Calculated properties

a mean-field microkinetic model on optB88-vdW//rev-vdW-DF2 (worse than guessing on published processes) run on thermal ALD of Ru on Ru(0001) from Ru(cymene)(chd), then HCHO, doses: 10 Pa for 2 s then 100 Pa for 10 s, with 5 s purges, chd: 1,3-cyclohexadiene, cymene: p-cymene (remark: this model missed its lab check; the model has no sink for the precursor's carbon, so any that stays limits growth; no growth of Ru, with solid C favoured; that may be false, as this functional puts deposition too far uphill) finished: net Ru gain per ALD cycle at a substrate temperature of 200 °C = 0.00 atoms/nm², net Ru gain per ALD cycle at a substrate temperature of 300 °C = 0.00 atoms/nm², net Ru gain per ALD cycle at a substrate temperature of 400 °C = 0.00 atoms/nm²
a mean-field microkinetic model on RPBE//rev-vdW-DF2 (worse than guessing on published processes) run on RuSi growth by thermal ALD on CsCl-type RuSi(110) with Ru/Si termination (RuF₅ pulsed first, SiCl₄ second, H₂ third), doses: 10 Pa for 2 s then 100 Pa for 10 s then 100 Pa for 10 s, with 5 s purges (remark: this model missed its lab check; saturation is unsure, as dense layers rebuild the surface; no growth of RuSi; that may be false, as this functional puts deposition too far uphill) finished: net Ru gain per ALD cycle at a substrate temperature of 200 °C = 0.00 atoms/nm², net Si gain per ALD cycle at a substrate temperature of 200 °C = 0.00 atoms/nm², net Ru gain per ALD cycle at a substrate temperature of 300 °C = 0.00 atoms/nm², net Si gain per ALD cycle at a substrate temperature of 300 °C = 0.00 atoms/nm², net Ru gain per ALD cycle at a substrate temperature of 400 °C = 0.051 atoms/nm², net Si gain per ALD cycle at a substrate temperature of 400 °C = 0.00 atoms/nm²